Calculations on Mg₃Se₄Zn in R-3m with PBEsol+D3(BJ) yield a hole mass (harmonic mean over directions) of 0.565 m_e.

With GW (G0W0@r2SCAN), we obtain for Ba3MgTa2O9 in P-3m1 a calculated smallest direct gap of 5.385 eV.

Calculations on AgCdNaS₄Sn in I-4 with MACE-MPA-0 (machine-learned potential) yield a shear modulus (Hill average) of 11.67 GPa, a Young's modulus (Hill average) of 31.91 GPa, an elastic constant C11 of 45.81 GPa, an elastic constant C12 of 37.69 GPa, an elastic constant C13 of 34.61 GPa and an elastic constant C33 of 56.25 GPa.

With rVV10, we obtain for SSe₃SnV in Cm (remark: doubtful: it relaxed to a cell whose proportions differ from the given one's by over 8%) a bulk modulus of 34 GPa.